DFT results

Cs2AuMnBr6 (cesium gold manganese bromide) in I4/mmm, (100) surface plane, film thickness 3.9 Å / HISS (remark: doubtful: it includes the strain energy of another functional's geometry) / surface energy: 0.10 J/m2
Li2NbO3 (lithium niobium oxide) in C2/m, (010) surface plane, film thickness 8.8 Å / GGA-PBEsol / electron affinity: 3.05 eV
PbMn2O6 (lead manganese oxide) in P-31m / HSE (remark: not the ground state; doubtful: it includes the strain energy of another functional's geometry) / formation energy: -1.34 eV/atom
ZrNb4Mn5 in P4/mmm, (101) surface, 11.9 Å film / r²SCAN / density of states within about 0.2 eV of the Fermi level: 0.496 states/eV per atom / spin polarisation near the Fermi level: -10.05 % / largest spin moment on one atom: 3.887 μB
Sr2UCu2S5 (strontium uranium copper sulfide) in C2/m / HSE12 / calculated band gap: 1.78 eV
scheelite-type LuPO4, Ba_{Lu} center, 1 of 4 replaced / GGA-PBEsol / net spin moment of the cell: 1 μB / largest spin moment on one atom: 0.167 μB
ordered Ga0.5Al1.5NP in P3m1, (11-20) surface plane, film thickness 5.2 Å / HSE / ionization energy: 5.91 eV
Zn2Ge3O8 in C2/m / HSE / calculated band gap: 4.21 eV
ordered In0.5Ga0.5Bi in C2/m, (110) surface plane, film thickness 8.5 Å / r²SCAN (remark: doubtful) / density of states within about 0.2 eV of the Fermi level: 0.463 states/eV per atom
MgCdZn3Te5, (010) film, about 9 Å thick (on the ordered crystal's own axes) / HISS / calculated band gap: 3.10 eV
La8Sn5Te (lanthanum tin telluride) in I-4, neutral Sn_{La} center (site 1 of 2), 28 atoms/cell / r²SCAN+SOC / density of states within about 0.4 eV of the Fermi level: 0.666 states/eV per atom
ZrRhAs in F-43m, neutral Zr-on-Rh antisite, 24-atom cell / HSE (remark: doubtful: the moment doesn't fit the electron count, so bands are partly filled on this k-mesh) / calculated gap between filled and empty levels: 0.000 eV / net spin moment of the cell: 3.25 μB / largest spin moment on one atom: 0.850 μB
GdFe2B2 (gadolinium iron boride) in I4/mmm, (101) surface plane, film thickness 6.7 Å / HSE (remark: doubtful: it includes the strain energy of another functional's geometry) / surface energy: 1.44 J/m2
Pt in Fm-3m / GGA-PBEsol / density of states within about 0.2 eV of the Fermi level: 1.804 states/eV per atom / mean Fermi velocity: 4.254 10⁵ m/s
V3Te2 in I4/mmm, sheet, 1 layer / LDA / calculated band gap: 0.00 eV
VSe2H in R3m / vdW-DF2 / onset of strong absorption (10 per μm): 1.548 eV / reflectance at 589 nm: 50.86 % / refractive index at 589 nm: 4.920 / extinction coefficient at 589 nm: 2.236 / refractive index at 193 nm: 1.066 / extinction coefficient at 193 nm: 1.050